Computed values

[DFT-HSE06] Ba₂HO₆Os in Cm, No. 8 (remark: not the ground state): theoretical highest occupied to lowest unoccupied eigenvalue gap = 1.368 eV, max. atomic spin moment m_s = 0.457 Bohr magnetons
[DFT-PBEsol] ordered Sn₀.₂₅Si₀.₂₅Ge₀.₅ in C222, No. 21, neutral V_Si center (site 1 of 2), 24-atom cell, from the pure elements (remark: doubtful: it relaxed to a cell whose proportions differ from the given one's by over 8%): formation energy E_f = 2.13 eV